CoN (P-6m2) by DFT-LDA (remark: doubtful: it includes the strain energy of another functional's geometry) → energy relative to the zinc blende structure 448.6 meV/atom